Calculated properties

Within HLE17, the (110) surface of Rb2CaBr4 in C2/m (8.2 Å film) is found to have an electron affinity of 2.3 eV.
A Ti atom occupying a Nb lattice site (Ti_Nb) in Co4 Nb1 W1 in P-3m1, No. 164 (1 in 6) was studied in r2SCAN, where its lattice constant a equals 4.664 Å, its lattice constant c equals 7.651 Å, its mean distance from the doped site to its 16 nearest neighbours equals 2.777 Å and its change in volume per atom equals -0.389 %.
Within r2SCAN, a (001) thin film of Au1 Bi1 Te1 (about 10 Å thick (on the ordered crystal's own axes), with Sb for the outermost Bi) is found to have an ionization energy of 4.9 eV.
the (1 0 0) Hf1 Sc1 Sn1 surface in P4/nmm, No. 129 (8.4 Å film) was studied in HSE06, where its calculated band gap equals 0.0 eV.
YNbIr2Sb2 in Pmn21 was studied in revTPSS, where its calculated smallest direct gap equals 1.082 eV.
Within r2SCAN, a neutral Al-on-Ga antisite defect (Al_Ga) in ordered In0.125Ga0.25Al0.625N in C222, No. 21 (32-atom cell) is found to have a mean outward shift of the defect site's first shell of neighbours of -0.055 Å and a largest shift of a host atom of 0.057 Å.
Within LDA, Cu3 Ge2 Hg2 Na1 S8 in C2, No. 5 (remark: doubtful: it includes the strain energy of another functional's geometry) is found to have an energy of mixing from Na2HgGeS4 and Cu2HgGeS4 in the I-42m structure of 18.98 meV/atom.
Within PBEsol, Al8 As1 N4 P2 Sb1 in Pm, No. 6 is found to have a density of states within about 0.4 eV of the Fermi level of 0.224 states/eV per atom.
Within HSE06, an Al atom occupying a Ga lattice site (Al_Ga) (12-fold site) in Co1 Ga5 Sr1 in P4/mmm, No. 123 (1 in 20) is found to have a density of states within about 0.4 eV of the Fermi level of 0.317 states/eV per atom.
Within PBEsol, ordered PtI0.75Br2.25 in P1, No. 1 is found to have a volume of 28 Å³/atom.
Within HISS, a Cu atom occupying a Cr lattice site (Cu_Cr) in Cr1 N1 Nb1 in P4/nmm, No. 129 (1 in 8) is found to have a density of states within about 0.4 eV of the Fermi level of 0.223 states/eV per atom.
Se substituting for Te in PdTe2 in P-3m1 (1 in 36) was studied in HSE06, where its density of states within about 0.4 eV of the Fermi level equals 0.391 states/eV per atom.
the (11-20) Co1 Cu2 Ni3 surface in P3m1, No. 156 (6.2 Å film) was studied in r2SCAN+rVV10, where its density of states within about 0.2 eV of the Fermi level equals 0.807 states/eV per atom, its spin polarisation near the Fermi level equals -60.95 % and its largest spin moment on one atom equals 2.123 μB.
A neutral O interstitial (O_i) in In1 Nb15 in Pm-3m, No. 221 (32-atom cell) was studied in PBEsol, where its density of states within about 0.4 eV of the Fermi level equals 0.986 states/eV per atom.
Within HSE06, an As atom occupying a Si lattice site (As_Si) (5-fold site) in Ir4 Nb1 Si3 Y2 in P-4m2, No. 115 (1 in 12) is found to have a density of states within about 0.4 eV of the Fermi level of 0.433 states/eV per atom.
Within optB86b-vdW, the (0 1 0) Co2 La1 Y1 surface in Amm2, No. 38 (8.0 Å film) is found to have a work function of 3.1 eV.